[Zn(C₆H₄O₂)₂]2− in water, distorted tetrahedral, singlet, ligand bound by 4 phenolic O; ligand, in any protonation state: catecholate by ωB97M-V/SMD//B3LYP-D4 with no outer waters → Wiberg bond order from Zn to the ligand's phenolic O 0.17